BiSnIn (space group P3m1, #156) / optB86b-vdW (remark: doubtful: it includes the strain energy of another functional's geometry) / ΔEf: 0.03 eV atom⁻¹
Sn2In2AuSb (space group P2/c, #13), 2/2 superlattice / DFT-HSE06 (remark: doubtful: it includes the strain energy of another functional's geometry) / ΔEf: 0.00 eV atom⁻¹
Cd3Nb (space group Pm-3m, #221) / DFT-r2SCAN / ΔEf: 0.12 eV atom⁻¹
CdZnY6N2 (space group P4/mmm, #123), 1/1 superlattice / PET-OMat-S (machine-learned potential) / ΔEf: -0.79 eV atom⁻¹
PtTiSi2 (space group Cmcm, #63) / DFT-PBEsol / ΔEf: -0.71 eV atom⁻¹
YNi2B2C (space group I4/mmm) / r2SCAN+rVV10 / ΔEf: -0.59 eV atom⁻¹
NbRuCoPt (space group Pmmm) / DFT-r2SCAN / ΔEf: -0.35 eV atom⁻¹
Cu4SmLaMg2 (space group P-3m1, #164), 2/2 superlattice / DFT-PBEsol / ΔEf: -0.11 eV atom⁻¹